DFT results

r²SCAN predicts that Sc₃Ir₂Cu (P3̄m1) has an E_f of -0.88 eV per atom.

r²SCAN gives a (010)-oriented Ag₂ZnSiO₄ surface (Pc) a specific surface energy of 0.64 J m⁻².

DD-RSH-CAM with spin-orbit coupling predicts that Li₃Ca₂SbO₆ (C2/m) has a calculated energy band gap of 6.93 eV.

r2SCAN with spin-orbit coupling, by independent particles and with the shift to HSE06's gap, at long wavelengths gives Pb2OF2 (P42/nmc) (gap: HSE06, wavelength: 589, thickness: 500) a zero-frequency IPA refractive index n(0) including spin–orbit interaction of 2.03 and a long-wavelength birefringence in the independent-particle approximation with spin-orbit coupling of 0.034.

r²SCAN predicts that a (121)-oriented orthorhombic perovskite LaGaO₃ surface has an IP of 6.40 eV.

r2SCAN+rVV10 gives CrSeCl (Pmmn) (remark: the magnetic order is undecided) a maximum on-site magnetic moment of 2.82 Bohr magnetons, a net magnetization of 0.54 T and an energy of the lowest non-ferromagnetic order relative to the ferromagnetic state of 0.0 meV per magnetic atom.

r2SCAN+D4 gives IrPt (R-3m) an atomic volume of 14.6 Å^3/atom.

HSE06 predicts that As₂SeS₂ (P2₁/c) has a calculated energy band gap of 1.79 eV. In the lab, As2SeS2 (amorphous) shows an optical gap of 1.79 eV (298 K, photon energy where absorption coefficient is about 8 cm-1, optical transmission).

r²SCAN gives IrIn₂ (Fddd) a modulus of elasticity in shear of 37 GPa and an E of 100 GPa.

Meep, on r2SCAN predicts that Na₂Ga₂Ge (Cmcm) has a wire-grid polarizer extinction ratio at 365 nm of 25.0 dB and a wire-grid transmittance T at λ = 365 nm of 65 %.

G0W0@r2SCAN (with r2SCAN's spin-orbit coupling added) predicts that In₄Se₃S (R3m) has a calculated smallest direct gap from G0W0 with spin-orbit coupling of 1.53 eV and a calculated difference between the direct and fundamental band gaps (G0W0+SOC) of 0.00 eV.

PBEsol, with the gap widened to HSE06's gives Al₅As₃Se₃ (Pmm2) an electronic dielectric constant with a scissor shift to the HSE06 band gap of 6.6 and a static dielectric constant ε_0 with a scissor correction to the HSE06 gap of 9.2.

Boltzmann equation in r2SCAN gives GdTiTaO₆ (P312) (remark: without scattering by spins) a κ_ph anisotropy ratio (max/min, 300 K, r2SCAN-BTE) of 1.59, a lattice thermal conductivity along the least conductive direction at 300 K (r2SCAN) of 2.36 W m⁻¹ K⁻¹ and a mean κ_lat at T = 300 K obtained by solving the phonon Boltzmann equation with r2SCAN force constants of 3.28 W m⁻¹ K⁻¹.

r2SCAN+rVV10 gives Cu2ZnSiSe4 (Pmn21) a crystal density of 5.34 g/cm³, a ΔE vs. competing phases of 2 meV per atom and a cohesive energy of the solid of 3.67 eV per atom. As measured, Cu2ZnSiSe4 (Pmn21) has a density of 5.242 g/cm³ (wurtz-stannite, 300 K, X-ray).

r²SCAN gives Zr₅InPb₃ (P6₃/mcm) an atomic volume of 22.9 Å^3/atom.

r2SCAN+U predicts that MgMn₂Rh₂O₈ (Imm2) has an atomic volume of 11.2 Å^3/atom.